{"formula": "Ag2HgSnSeS3", "sg": "Cm", "xc": "r²SCAN+rVV10", "crystal density [g/cm³]": 5.90, "signed distance to the hull of all other phases (positive above) [meV atom⁻¹]": 31, "cohesive energy (E_coh) [eV/atom]": 3.09}
{"formula": "ZnCrO4", "sg": "#63", "xc": "r2SCAN", "crystal density [g/cm³]": 4.21, "signed distance to the hull of all other phases (positive above) [meV atom⁻¹]": -44, "cohesive energy (E_coh) [eV/atom]": 4.49}
{"formula": "alpha-GaGeTe", "xc": "r²SCAN+rVV10", "crystal density [g/cm³]": 5.40, "signed distance to the hull of all other phases (positive above) [meV atom⁻¹]": -3, "cohesive energy (E_coh) [eV/atom]": 3.48, "measured": "density = 5.46 g/cm³ (rhombohedral, calculated from lattice parameters, X-ray)"}
{"formula": "MnNi5", "sg": "#12", "xc": "r2SCAN", "crystal density [g/cm³]": 8.76, "signed distance to the hull of all other phases (positive above) [meV atom⁻¹]": 45, "cohesive energy (E_coh) [eV/atom]": 4.51, "density of states at the Fermi level [per eV per atom]": 0.79}
{"formula": "NiPd2Sn4", "sg": "#166", "xc": "r2SCAN", "crystal density [g/cm³]": 8.76, "signed distance to the hull of all other phases (positive above) [meV atom⁻¹]": 34, "cohesive energy (E_coh) [eV/atom]": 4.01, "density of states at the Fermi level [per eV per atom]": 0.34}
{"formula": "VP2O7", "sg": "#15", "xc": "r²SCAN+U", "crystal density [g/cm³]": 3.09, "signed distance to the hull of all other phases (positive above) [meV atom⁻¹]": 20}
{"formula": "CaBeGe", "sg": "#187", "xc": "r2SCAN", "crystal density [g/cm³]": 3.46, "signed distance to the hull of all other phases (positive above) [meV atom⁻¹]": 34, "cohesive energy (E_coh) [eV/atom]": 3.73, "density of states at the Fermi level [per eV per atom]": 0.34}
{"formula": "Sr3Ir", "sg": "#62", "xc": "rev-vdW-DF2", "crystal density [g/cm³]": 5.52, "signed distance to the hull of all other phases (positive above) [meV atom⁻¹]": 4, "density of states at the Fermi level [per eV per atom]": 0.57}
{"formula": "MoRh2", "sg": "#62", "xc": "r2SCAN", "crystal density [g/cm³]": 11.76, "signed distance to the hull of all other phases (positive above) [meV atom⁻¹]": -18, "cohesive energy (E_coh) [eV/atom]": 5.76, "density of states at the Fermi level [per eV per atom]": 0.62}
{"formula": "BaSiO3", "sg": "#62", "xc": "r2SCAN", "crystal density [g/cm³]": 4.41, "cohesive energy (E_coh) [eV/atom]": 6.27, "measured": "BaSiO3 (orthorhombic, P212121): density = 4.399 g/cm³ (298 K)"}
{"formula": "Ba2ScAs2", "sg": "#72", "xc": "r2SCAN", "crystal density [g/cm³]": 4.77, "signed distance to the hull of all other phases (positive above) [meV atom⁻¹]": 30, "cohesive energy (E_coh) [eV/atom]": 4.08, "density of states at the Fermi level [per eV per atom]": 0.40}
{"formula": "Bi2FeO6", "sg": "#15", "xc": "r2SCAN", "crystal density [g/cm³]": 7.72, "signed distance to the hull of all other phases (positive above) [meV atom⁻¹]": 67, "cohesive energy (E_coh) [eV/atom]": 4.06}